Calculated properties

[rev-vdW-DF2] reaction Ni(EtCp)2(g) + Al(C2H5)3(g) → NiAl(s) + 2 cyclo[C(CHCH3)CHCHCHCH](g) + 3 C2H4(g) + 5/2 H2(g) (remark: this method missed its lab check, putting depositions too far uphill): reaction energy without zero-point or thermal corrections = 2.78 eV, reaction free energy at 200 °C with each gas at 1 bar = -1.45 eV, reaction free energy at 300 °C with each gas at 1 bar = -2.19 eV, reaction free energy at 400 °C with each gas at 1 bar = -2.92 eV
[optB88-vdW//rev-vdW-DF2] reaction IrSi(s) + SiHCl3(g) → 1/4 Ir4Si5(s) + 3/4 SiCl4(g) + 1/2 H2(g) (remark: not checked against measurements): reaction energy without zero-point or thermal corrections = -0.10 eV, reaction free energy at 200 °C with each gas at 1 bar = -0.14 eV, reaction free energy at 300 °C with each gas at 1 bar = -0.15 eV, reaction free energy at 400 °C with each gas at 1 bar = -0.16 eV
[optB88-vdW//rev-vdW-DF2] reaction Ru(acac)2(CO)2(g) + 2 BH3(g) → Ru(s) + 2 BH2OC(CH3)(CHC(CH3)(O))(g) + 1/2 C2H4(g) + CO2(g), acac: acetylacetonate (remark: this method missed its lab check, putting depositions too far uphill): reaction energy without zero-point or thermal corrections = -3.80 eV, reaction free energy at 200 °C with each gas at 1 bar = -3.86 eV, reaction free energy at 300 °C with each gas at 1 bar = -3.91 eV, reaction free energy at 400 °C with each gas at 1 bar = -3.95 eV
[optB88-vdW//rev-vdW-DF2] reaction Mo(s) + MoO2Br2(g) → MoBr2(s) + MoO2(s) (remark: this method missed its lab check, putting depositions too far uphill): reaction energy without zero-point or thermal corrections = -2.78 eV, reaction free energy at 200 °C with each gas at 1 bar = -1.59 eV, reaction free energy at 300 °C with each gas at 1 bar = -1.35 eV, reaction free energy at 400 °C with each gas at 1 bar = -1.12 eV
[optB88-vdW//rev-vdW-DF2] reaction Rh(CH2CHCH2)3(g) + 9 (CH3)2NNH2(g) → Rh(s) + 9 CH3NCH2(g) + 9 HCN(g) + 33/2 H2(g) (remark: this method missed its lab check, putting depositions too far uphill): reaction energy without zero-point or thermal corrections = 14.55 eV, reaction free energy at 200 °C with each gas at 1 bar = -6.86 eV, reaction free energy at 300 °C with each gas at 1 bar = -10.36 eV, reaction free energy at 400 °C with each gas at 1 bar = -13.91 eV
[rev-vdW-DF2] reaction Ir(acac)(CO)2(g) + 6 HCOOH(g) → Ir(s) + 13 CO(g) + 13/2 H2(g) + 3 H2O(g), acac: acetylacetonate (remark: this method missed its lab check, putting depositions too far uphill): reaction energy without zero-point or thermal corrections = 14.23 eV, reaction free energy at 200 °C with each gas at 1 bar = 1.65 eV, reaction free energy at 300 °C with each gas at 1 bar = -0.53 eV, reaction free energy at 400 °C with each gas at 1 bar = -2.72 eV
[rev-vdW-DF2] reaction 3 Mo(C6H6)2(g) + SiH3N(CH3)2(g) → Mo3Si(s) + 6 C6H6(g) + CH3NCH2(g) + 2 H2(g) (remark: this method missed its lab check, putting depositions too far uphill): reaction energy without zero-point or thermal corrections = -4.45 eV, reaction free energy at 200 °C with each gas at 1 bar = -8.11 eV, reaction free energy at 300 °C with each gas at 1 bar = -8.83 eV, reaction free energy at 400 °C with each gas at 1 bar = -9.54 eV
[r2SCAN+rVV10//rev-vdW-DF2] net deposition reaction Ni(CO)4 (g) + 2⁄3 Si3H8 (g) -> NiSi2 (s) + 4 CO (g) + 8⁄3 H2 (g) (remark: this method missed its lab check, putting depositions too far uphill): reaction energy without zero-point or thermal corrections = 1.41 eV, reaction free energy at 200 °C with each gas at 1 bar = -1.72 eV, reaction free energy at 300 °C with each gas at 1 bar = -2.30 eV, reaction free energy at 400 °C with each gas at 1 bar = -2.89 eV
[RPBE//rev-vdW-DF2] the reaction IrH(PF3)4(g) + 5 Al(CH3)3(g) + 13 H2(g) → IrAl(s) + 4 AlF3(g) + 15 CH4(g) + 4 PH3(g) (remark: this method missed its lab check, putting depositions too far uphill): reaction energy without zero-point or thermal corrections = -20.63 eV, reaction free energy at 200 °C with each gas at 1 bar = -21.57 eV, reaction free energy at 300 °C with each gas at 1 bar = -22.02 eV, reaction free energy at 400 °C with each gas at 1 bar = -22.39 eV
[optB88-vdW//rev-vdW-DF2] reaction NbH3Cp2(g) + 4 SiH2Cl2(g) → NbSi2(s) + 2 SiCl2(g) + 5 C2H2(g) + 7/2 H2(g) + 4 HCl(g) (remark: this method missed its lab check, putting depositions too far uphill): reaction energy without zero-point or thermal corrections = 15.84 eV, reaction free energy at 200 °C with each gas at 1 bar = 8.47 eV, reaction free energy at 300 °C with each gas at 1 bar = 7.09 eV, reaction free energy at 400 °C with each gas at 1 bar = 5.70 eV
[optB88-vdW//rev-vdW-DF2] reaction Rh(CH2CHCH2)3(g) + 3 AlH(CH3)2(g) → RhAl(s) + 2 Al(CH3)3(g) + 3 CH3CHCH2(g) (remark: this method missed its lab check, putting depositions too far uphill): reaction energy without zero-point or thermal corrections = -5.30 eV, reaction free energy at 200 °C with each gas at 1 bar = -5.83 eV, reaction free energy at 300 °C with each gas at 1 bar = -5.99 eV, reaction free energy at 400 °C with each gas at 1 bar = -6.15 eV
[rev-vdW-DF2] MoO2I2 (g) + 3 HCOOH (g) = Mo (s) + 3 CO2 (g) + 2 H2O (g) + 2 HI (g) (remark: this method missed its lab check, putting depositions too far uphill): reaction energy without zero-point or thermal corrections = 0.62 eV, reaction free energy at 200 °C with each gas at 1 bar = -1.36 eV, reaction free energy at 300 °C with each gas at 1 bar = -1.72 eV, reaction free energy at 400 °C with each gas at 1 bar = -2.08 eV